solid Au(CNtBu)(CF3) (CF3 has SMILES F[C-](F)F), molecular crystal, space group P21/c, 8 formula units per primitive cell, an ordered model of a disordered crystal by r2SCAN-D4//rev-vdW-DF2 (remark: the same calculation in rev-vdW-DF2 missed its lab check on differences between like compounds; melting and decomposition are ignored; this method overstates metal-organics' vapor pressures, on average over tenfold; a very soft mode may overstate the entropy and pressure) → decimal logarithm of the saturated vapour pressure in Pa at 25 °C -3.0, decimal logarithm of the saturated vapour pressure in Pa at 75 °C -0.4, decimal logarithm of the saturated vapour pressure in Pa at 125 °C 1.5, decimal logarithm of the saturated vapour pressure in Pa at 175 °C 3.0, sublimation temperature at 1 Torr vapor pressure 416 K